{"formula": "Si(110) with one H on every top Si atom after H→F exchange of 2.4 per nm²", "case": "removal of one surface atom as SiF(g), surface area of 1.25 nm² per cell", "xc": "HSE06//r2SCAN+rVV10", "remark": "not checked against measurements; an upper bound", "ΔE_removal at the most favorable site found, with any ligands drawn from the surface [eV]": 5.48}
{"formula": "TaN", "sg": "P-6m2", "case": "free-standing 1.88 nm thick (0001) film, 13 atomic layers, both faces Ta-terminated, 300 K, current along [11-20]", "xc": "PBEsol + non-self-consistent spin-orbit coupling on rescaled r2SCAN geometries", "remark": "not checked against measurements; functionals differ widely on its moments", "ballistic conductance per unit width [G₀/nm]": 8.37, "ballistic conductance per unit cross-sectional area [×10¹⁵ S/m²]": 0.347, "Sharvin conductance per unit area relative to the bulk value": 18.3, "conductivity relative to bulk at the same constant relaxation time": 17.6}